compound  space group  system  method  remark  result
low quartz (silicon dioxide)  -  N–F defect pair (N$_\text{O}$–F$_\text{i}$), net spin moment: 1 μB for charge -1, 0 μB for charge -2  DD-r²SCAN + one-dimensional multiphonon theory with HSE06 coupling  it has rearranged away from the named sites; the pair isn't bound at some charges; one vibration describes it poorly; the repulsion is overstated; depends on where the coupling is taken; such values missed their lab check badly, and real capture can be far faster  direct multiphonon capture cross-section at 300 K (electron capture at charge -1) 2.2e-23 cm²
NiAl  Pm-3m  adsorbed atomic C on the (110) surface, unreconstructed, with the step along [1-11], on the vicinal (5 4 -1) surface with terraces 10.5 Å wide, one C per 9.9 Å of step, with C in the terrace's middle, bonded to 2 Ni of the terrace and 2 Al of the terrace  PBEsol  converged only to about 0.04 eV  change in the work function from the clean surface's -0.01 eV
zinc-blende gallium(III) arsenide  -  C–Ga defect pair (C$_\text{As}$–Ga$_\text{As}$), charge 0, spin 1/2, about Cs symmetry, nucleus: Ga with 4 As at 2.45 to 2.48 Å, 6.04 Å from the atom with the most spin, mean of 2 alike  DD-PBE0 on HSE06 geometries  probably depends on the cell's size; the isotropic part lacks core polarization  isotropic ⁶⁹Ga hyperfine coupling a 15.7 MHz; axial ⁶⁹Ga hyperfine coupling b (A∥ = a + 2b) 4.37 MHz
silylation channel of the gas-phase ReCl$_5$ + SiH$_2$Cl$_2$ reaction leading to Re(SiHCl$_2$)Cl$_4$ + HCl  -  -  ωB97X-D3(BJ)  -  Re-Cl distance (reacting bond in the first reactant) 2.29 Å; Re-Cl Mayer bond order (reacting bond in the first reactant) 1.04; Hirshfeld charge on the Re in the first reactant 0.46 e; H-Si distance (reacting bond in the second reactant) 1.47 Å; H-Si Mayer bond order (reacting bond in the second reactant) 0.94
BHOC(CH$_3$)(CHC(CH$_3$)(O)) on the (100) surface of rhodium  -  -  r²SCAN+rVV10//rev-vdW-DF2  the same calculation in rev-vdW-DF2 missed its lab check; a bond is so stretched that an adsorbate may be little more than its pieces; some starts fell apart, so it may be short-lived  formation energy (against BH3(g), H2O(g), CH4(g) and H2(g)) 1.64 eV
reaction Ru(EtCp)2(g) + Al(C2H5)3(g) → RuAl(s) + 7/2 CH3CCH(g) + 19/4 C2H4(g)  -  -  ωB97M-V with measured sublimation enthalpies and rev-vdW-DF2's formation energy of the solid  this method missed its lab check  reaction enthalpy at 298 K 7.74 eV
cleavage of the In–O bond by aqueous HF$_2$⁻ in the In(OH)F(H$_2$O)-OIn(OH)$_2$(H$_2$O) cluster model of In$_2$O$_3$  -  pathway with the entering group first bound to the metal, at 1 M etchant with 3 more explicit waters  ωB97M-V/C-PCM//B3LYP-D4  this method missed its lab check; the metal has fewer neighbors than in many solids, so may react far more easily than its film; the metal may hold too few waters; ωB97M-V's barriers on metals are below measured ones; forms with a further bridge, which can be much lower, were left out  Gibbs energy barrier at 25 °C (largest rise from the reactants or any minimum reached first) 48.7 kJ/mol; log10 of the Eyring rate per bond in s⁻¹ (25 °C, 1 mol/L of etchant) 4.3
Zn monomer at a close-packed step on Ag(100)  -  -  transition-state theory on RPBE with r²SCAN+rVV10's prefactor  the same calculation in r2SCAN+rVV10 missed its lab check on barriers  rate per path of descending the step by a hop (25 °C) 1.8e+09 s⁻¹; rate per path of descending the step by a hop (100 °C) 8.9e+09 s⁻¹; rate per path of descending the step by a hop (250 °C) 5.5e+10 s⁻¹; rate per path of descending the step by a hop (400 °C) 1.5e+11 s⁻¹
rutile TiO$_2$–GeO$_2$ with (101) superlattice ordering  -  alternating 1 and 3 cation layers, stress-free, space group P21/c  HSE06 on r²SCAN+rVV10 geometries  not checked against measurements  calculated band gap 3.5 eV
4H-SiC  P63mc  Ga on Si's site next to Ti on Si's site, 4H polytype, charge 0, spin 1/2, on the hexagonal site of Si and the quasi-cubic site of Si, about Cs symmetry, nucleus: Si with 4 C at 1.86 to 1.89 Å, 1.86 Å from the atom with the most spin, mean of 2 alike  PBEsol on HSE06 geometries  probably depends on the cell's size  net spin on the atom (in its Voronoi cell) 0.002 electrons
zinc-blende gallium(III) phosphide  F-43m, No. 216  O–H defect pair (O$_\text{P}$–H$_\text{i}$), charge +1, spin 1/2, about Cs symmetry, nucleus: Ga with 4 P at 2.35 to 2.36 Å, 3.73 Å from the atom with the most spin, mean of 2 alike  PBEsol on HSE06 geometries  this charge is never the stable one  net spin on the atom (in its Voronoi cell) 0.019 electrons
amorphous In$_2$O$_3$ (a-In$_2$O$_3$)  -  O atom (bonded to 4 In; 2.64 Å from the defect) at interstitial H (charge +1; as a hydroxyl; nearest metals In at 2.6 Å, In at 2.6 Å, In at 2.6 Å, In at 2.7 Å and In at 2.8 Å)  r2SCAN  such values missed their lab check; a learned potential made the glass; the sign means little, as η is near 1  quadrupole coupling C_Q of ¹⁷O -2.05 MHz; field-gradient asymmetry η 0.98